DFT results

GGA-PBEsol gives TiHfSr2Se6 (space group P4mm) (under an applied pressure of 0.5 GPa) a D(E) averaged from about 0.2 eV below to about 0.2 eV above E_F of 0.176 states/eV per atom.
GGA-PBEsol gives Au3BaSi (space group P4/nmm) a bulk modulus of 85 GPa.
HSE predicts that HgZn3Mg6S2Te8 (space group Cm) (-1% (100) biaxial strain) has a calculated E_gap of 1.3 eV.
vdW-DF3-opt2 predicts that Ag7Cu (space group C2/m) (remark: doubtful: it includes the strain energy of another functional's geometry) has an E − E(P4/mmm) of 11.92 meV atom⁻¹.